At the r²SCAN-D4/SMD//B3LYP-D4 level, the aqueous cleavage of the W-O bond of WO2(OH)-OWO2OH (a cluster model of WO3) by HF (2 further explicit waters, etchant at 1 mol/L, a path on which the metal first binds the new group) (remark: this method missed its lab check; no saddle was found, so a constrained structure stands in for it; includes the metal's uptake of water; the metal may hold too few waters; forms with a further bridge, which can be much lower, were left out) shows a ΔG(TS3, W–O cleavage) vs. separated reactants at 25 °C of -1.1 kJ mol⁻¹.

According to r²SCAN-D4/SMD//B3LYP-D4, the aqueous cleavage of the Si-O bond of Si-OH at a corner of the cage Si4O6, whose other corners bear H (a cluster model of SiO2) by HF (explicit solvation by 3 further H2O, 1 mol dm⁻³ etchant, by an associative mechanism) (remark: this method missed its lab check) has a ΔG(TS3, Si–O cleavage) vs. separated reactants at 25 °C of 38.4 kJ mol⁻¹.

According to PBE0-D3(BJ)/SMD//B3LYP-D4, HF2⁻-mediated Nb–O bond scission in the Nb2O5 model cluster NbO(OH)2-ONbO(OH)2 in water (3 extra explicit H2O, [etchant] = 1 M, incoming ligand coordinates to the metal first) (remark: this method missed its lab check; no saddle was found, so a constrained structure stands in for it; includes the metal's uptake of water; the metal may hold too few waters; forms with a further bridge, which can be much lower, were left out) has a ΔG(TS3, Nb–O cleavage) vs. separated reactants at 25 °C of -31.8 kJ mol⁻¹.

According to PBE0-D3(BJ)/SMD//B3LYP-D4, the aqueous cleavage of the B-O bond of B(OH)F-OSi(OH)3 (a cluster model of borosilicate glass) by HF with HCl (3 further explicit waters, etchant at 1 mol/L, its parts already together, associative path) (remark: this method missed its lab check; no saddle was found, so a constrained structure stands in for it) has a Gibbs free energy of TS3 (B-O bond cleavage and H transfer) relative to the separated reactants at 25 °C of 22.4 kJ mol⁻¹.

At the r²SCAN-D4/SMD//B3LYP-D4 level, the wet-etch step in which HF in water breaks the Sn-O bond of the SnO2 cluster model Sn(OH)3-OSn(OH)3 (6 extra explicit H2O, [etchant] = 1 M, incoming ligand coordinates to the metal first) (remark: this method missed its lab check; the vibrations don't confirm a saddle; includes the metal's uptake of water; the metal may hold too few waters; forms with a further bridge, which can be much lower, were left out) shows a ΔG(TS3, Sn–O cleavage) vs. separated reactants at 25 °C of -100.9 kJ mol⁻¹.

At the PBE0-D3(BJ)/SMD//B3LYP-D4 level, the aqueous cleavage of the Si-H bond of Si(SiH3)2(OH)-H (a cluster model of silicon) by OH⁻ (3 further explicit waters, etchant at 1 mol/L, associative path) (remark: this method missed its lab check; in ωB97M-V/SMD it lies below a neighboring minimum, so is no barrier from that side) shows a relative Gibbs energy of the third transition state (hydrogen transfer, 25 °C, separated reactants = 0) of 21.5 kJ mol⁻¹.